According to WC, ZrRu2Sn (P4/mmm) has a theoretical gap between filled and empty levels of 0.000 eV.
At the PET-OMAD-S (machine-learned potential) level, Zr6In4AlGa (I4/mmm) shows a volume of 20.3 Å³ per atom.